Computed values

* monoclinic TiV₃SSe₇ (space group No. 6): r2SCAN+D3(BJ) density 5.363 g/cm^3, mean distance to the closest neighbouring atom 2.471 Å, a 5.823 Å, unit-cell edge length b 3.353 Å, c-axis lattice parameter 12.46 Å, lattice angle β of the conventional cell 90.16 °